{"formula": "monoclinic BaMnAs2", "sg": "P2_1/m", "xc": "r²SCAN", "ΔE_f [eV per atom]": -0.96}
{"formula": "tetragonal TbIrAl4Si2", "sg": "P4/mmm", "case": "spin-paired calculation", "xc": "PBE", "ρ_calc [g/cm3]": 5.97, "density of states at the Fermi level [per eV per atom]": 0.26}
{"formula": "monoclinic CaBe2F6", "sg": "C2", "xc": "HSE06", "net magnetization [Bohr magnetons per atom]": 0.00}
{"formula": "hexagonal Os6GaB3", "sg": "P-6m2", "case": "spin-paired calculation", "xc": "r²SCAN", "ΔE_f [eV per atom]": -0.14}
{"formula": "hexagonal Zr5CuBi3", "sg": "P6_3/mcm", "xc": "r²SCAN", "negative of the reaction energy for H2 uptake [eV per molecule]": 1.17, "relative mass taken up as H2 in the first step [%]": 0.32}
{"formula": "cubic CsSr3GeCl3", "sg": "Pm-3m", "xc": "r²SCAN", "r2SCAN electronic dielectric constant": 8.51}
{"formula": "triclinic CmBO3", "sg": "P-1", "xc": "HSE06", "calculated energy band gap [eV]": 5.62}
{"formula": "Tl3ZnCl5", "sg": "Fm-3m", "xc": "r²SCAN+rVV10", "ρ_calc [g/cm3]": 4.75, "decomposition energy ΔE_d (compound minus competing phases) [meV per atom]": 78, "cohesive energy [eV per atom]": 2.94}